- Na interstitial at the interface between GaAs and the Ge(001) substrate, 1.55×10¹⁴ atoms/cm²: HSE06 hybrid DFT interfacial segregation energy (Ge bulk reference) -0.06 eV, interface segregation energy with respect to a bulk-like site in GaAs -0.18 eV, dopant energy difference (GaAs interior minus Ge interior) 0.12 eV
- Ge in place of Si at the interface of Al(001) on Si(001), 1.69×10¹⁴ per cm²: HSE06 hybrid DFT (remark: the contact is strongly strained; an idealized interface; the same calculation in r2SCAN failed its lab check) interfacial segregation energy (Si bulk reference) -0.18 eV
- interfacial Pd occupying the Ni site in the NiSi0.5Ge0.5(010)/Si0.5Ge0.5(001) junction, 1.62×10¹⁴ atoms/cm²: HSE06 hybrid DFT (remark: an idealized interface; the same calculation in r2SCAN failed its lab check) interface segregation energy with respect to a bulk-like site in NiSi0.5Ge0.5 -0.26 eV, n-type SBH modulation by the interfacial dopant, relative to the undoped contact -0.01 eV
- TiSi(101) film on Si(001) substrate, Pd on the Ti site at the interface, 1.69×10¹⁴ atoms/cm²: r2SCAN meta-GGA (remark: another sort of site lies lower; a lone dopant may differ; an idealized interface; this method failed its lab check) interface segregation energy with respect to a bulk-like site in TiSi -0.05 eV, n-type SBH modulation by the interfacial dopant, relative to the undoped contact 0.00 eV